Compound & Symmetry & System & Theory & Remark & Result \\
\hline
double perovskite Ca2CoTeO6 & - & (010) facet, terminated by O over O, from the bulk band edges & HSE06 & - & electron affinity 3.66 eV \\
In3Ga5O12 & Ia-3d & neutral Ga vacancy, site 24d at 0.38 0 0.25, Ga-rich & r²SCAN & - & unrelaxed formation energy 9.76 eV; change of net moment 1 μB \\
ordered Hf0.5Zr0.5O2 & Pc & Y atom occupying a Hf lattice site, chemically ordered alloy & HSE06 & - & transition level above valence band (0/-1) 0.60 eV; transition level below conduction band (0/-1) 4.98 eV \\
PrErH2Cl4 & P-6m2 & native Cl interstitial & HSE06 & 4f levels left out & transition level above valence band (+1/-1) 2.65 eV; transition level below conduction band (+1/-1) 2.34 eV \\
beta-Li3TiF6 & - & (110) facet, terminated by F (out of 4 F) over Li and, on the other side, terminated by 3 F (out of 4 F) over 2 F & r2SCAN+U & - & mean surface energy 0.67 J/m²; filled surface states above valence top 0.44 eV; empty surface states below conduction bottom 0.33 eV; mean tensile surface stress averaged over directions 0.2 N/m \\
K2GeF6 & P-3m1 & Ba on K's site & HSE06 & - & transition level above valence band (+1/-1) 7.09 eV; transition level below conduction band (+1/-1) 1.66 eV \\
monoclinic SrNb2O6 & - & (012) facet, terminated by 2 O over SrO2, from the bulk band edges & HSE06 & - & electron affinity 2.72 eV \\
SrSiN2 & P21/c & (110) facet, terminated by N over Si, N and Sr, from the bulk band edges & HSE06 & - & ionization potential 4.84 eV \\